Calculated properties

- Ni4MgCa5 [C2/m]: r2SCAN meta-GGA (remark: metallic, and in good metals electrons carry most of the heat) bulk over shear modulus 2.29, longitudinal sound speed 4.05 km/s, transverse sound speed 2.13 km/s, mean sound speed 2.38 km/s, Debye temperature 242 K, minimum lattice thermal conductivity 0.54 W/(m K)
- CuKC2 [P42/mmc]: r2SCAN meta-GGA bulk over shear modulus 2.07, longitudinal sound speed 4.81 km/s, transverse sound speed 2.61 km/s, mean sound speed 2.91 km/s, Debye temperature 307 K, minimum lattice thermal conductivity 0.70 W/(m K)
- La2Si3 [Cmcm]: r2SCAN meta-GGA (remark: metallic, and in good metals electrons carry most of the heat) bulk over shear modulus 1.74, longitudinal sound speed 5.20 km/s, transverse sound speed 2.97 km/s, mean sound speed 3.30 km/s, Debye temperature 344 K, minimum lattice thermal conductivity 0.76 W/(m K)
- NbGa4O8 [C2/m]: r2SCAN meta-GGA bulk over shear modulus 2.24, longitudinal sound speed 6.88 km/s, transverse sound speed 3.64 km/s, mean sound speed 4.07 km/s, Debye temperature 537 K, minimum lattice thermal conductivity 1.5 W/(m K)
- Ca6AgGa2 [P42/mnm]: r2SCAN meta-GGA (remark: metallic, and in good metals electrons carry most of the heat) bulk over shear modulus 1.56, longitudinal sound speed 4.31 km/s, transverse sound speed 2.54 km/s, mean sound speed 2.81 km/s, Debye temperature 271 K, minimum lattice thermal conductivity 0.55 W/(m K)
- GaAu4 [Cmmm]: r2SCAN meta-GGA (remark: metallic, and in good metals electrons carry most of the heat) bulk over shear modulus 7.87, longitudinal sound speed 3.03 km/s, transverse sound speed 1.00 km/s, mean sound speed 1.14 km/s, Debye temperature 128 K, minimum lattice thermal conductivity 0.40 W/(m K)
- Ga2ZnAg2Mg4 [P-1]: r2SCAN meta-GGA (remark: metallic, and in good metals electrons carry most of the heat) bulk over shear modulus 2.22, longitudinal sound speed 4.31 km/s, transverse sound speed 2.29 km/s, mean sound speed 2.56 km/s, Debye temperature 288 K, minimum lattice thermal conductivity 0.71 W/(m K)
- ordered NbW1.5Mo1.5 [Immm]: r2SCAN meta-GGA (remark: metallic, and in good metals electrons carry most of the heat) bulk over shear modulus 2.25, longitudinal sound speed 5.66 km/s, transverse sound speed 2.99 km/s, mean sound speed 3.34 km/s, Debye temperature 393 K, minimum lattice thermal conductivity 1.0 W/(m K)
- NbNiO4 [P2/c]: r²SCAN+U bulk over shear modulus 2.84, longitudinal sound speed 6.76 km/s, transverse sound speed 3.31 km/s, mean sound speed 3.72 km/s, Debye temperature 508 K, minimum lattice thermal conductivity 1.6 W/(m K)
- α-Zn2V2O7 [C2/c]: r2SCAN meta-GGA bulk over shear modulus 1.94, longitudinal sound speed 5.13 km/s, transverse sound speed 2.84 km/s, mean sound speed 3.16 km/s, Debye temperature 399 K, minimum lattice thermal conductivity 1.1 W/(m K)
- Zr2Si2TeS [P4mm]: r2SCAN meta-GGA (remark: metallic, and in good metals electrons carry most of the heat) bulk over shear modulus 1.20, longitudinal sound speed 5.28 km/s, transverse sound speed 3.32 km/s, mean sound speed 3.65 km/s, Debye temperature 401 K, minimum lattice thermal conductivity 0.90 W/(m K)
- ordered NbSe1.5S0.5 [P-6m2]: r²SCAN+rVV10 (remark: metallic, and in good metals electrons carry most of the heat) bulk over shear modulus 1.83, longitudinal sound speed 3.75 km/s, transverse sound speed 2.11 km/s, mean sound speed 2.34 km/s, Debye temperature 249 K, minimum lattice thermal conductivity 0.57 W/(m K)
- Ca3Sr2Ba4 [C2/m]: r2SCAN meta-GGA (remark: metallic, and in good metals electrons carry most of the heat) bulk over shear modulus 1.73, longitudinal sound speed 2.60 km/s, transverse sound speed 1.48 km/s, mean sound speed 1.65 km/s, Debye temperature 128 K, minimum lattice thermal conductivity 0.21 W/(m K)
- Pt3PdSc2Si4 [P-4m2]: r2SCAN meta-GGA (remark: metallic, and in good metals electrons carry most of the heat) bulk over shear modulus 5.01, longitudinal sound speed 4.78 km/s, transverse sound speed 1.90 km/s, mean sound speed 2.15 km/s, Debye temperature 253 K, minimum lattice thermal conductivity 0.74 W/(m K)
- CoFeRhO4 [P4122]: r²SCAN+U bulk over shear modulus 3.35, longitudinal sound speed 6.61 km/s, transverse sound speed 3.06 km/s, mean sound speed 3.44 km/s, Debye temperature 462 K, minimum lattice thermal conductivity 1.4 W/(m K)
- NiRh4Pd [P4/mmm]: r2SCAN meta-GGA (remark: metallic, and in good metals electrons carry most of the heat) bulk over shear modulus 2.02, longitudinal sound speed 5.57 km/s, transverse sound speed 3.04 km/s, mean sound speed 3.39 km/s, Debye temperature 423 K, minimum lattice thermal conductivity 1.1 W/(m K)